CHCHC(a) → CHC(a) + CH(a) on the ruthenium (10-11) surface
functional: optB88-vdW//rev-vdW-DF2
remark: not checked against measurements
reaction energy for separately adsorbed reactants and products: -0.62 eV

otherwise adsorbate-free Si(001)-(2×1), reaction SiH2Cl* → SiH2* + Cl* (decomposition of an adsorbed fragment; the group's Cl moves to a surface Si atom that is three or more bonds from its site, and its Si atom bonds to a surface Si atom that is two bonds from its site) at the two atoms of one dimer (Si-SiH2Cl and Si-Cl), 2.36 nm² simulation cell
functional: HSE06-D3(BJ)//r²SCAN+rVV10
remark: not checked against measurements; a state with two lone dangling bonds may have a lower, spin-polarized form
energy of reaction: -0.56 eV

the reaction CH2* → CH* + H* on N/Ti-terminated TiN(100)
functional: rev-vdW-DF2
remark: not checked against measurements
reaction energy for separately adsorbed reactants and products: 0.75 eV

surface reaction Ta(NH)I2(a) → Ta(NH)I(a) + I(a) on the N termination of ε-TaN(10-11)
functional: rev-vdW-DF2
remark: this method puts whole depositions too far uphill
reaction energy for separately adsorbed reactants and products: -0.10 eV